Calculated properties

formula	symmetry	system	theory	remark	⁷³Ge quadrupolar coupling constant [MHz]	Voronoi spin population of the atom [electrons]
rutile GeO2	P42/mnm	Cd substituting for Ge, charge 0, spin 1, about D2h symmetry, nucleus: Ge with 6 O at 1.87 to 1.89 Å, 3.46 Å from the atom with the most spin, mean of 4 alike	DD-PBE0 on HSE06 geometries	-	14.0	-0.002
AlN	-	complex formed by Zn substituting for Al and Ge substituting for Al, charge -1, spin 1/2, about C1 symmetry, nucleus: Ge with 4 N at 1.90 to 2.00 Å, part of the defect and with the most spin	DD-PBE0 on HSE06 geometries	this charge is never the stable one	41.5	0.276